At the DFT-r2SCAN level, Se at the Σ9 (114)[1-10] symmetric tilt grain boundary in bcc Mo (most stable site, one solute atom per 0.84 nm²) shows a closest Se-Mo separation at the solute atom of 2.52 angstrom, a Bader partial charge of the Se impurity atom of -1.07 e and a Se solute Voronoi volume of 14.9 Å^3.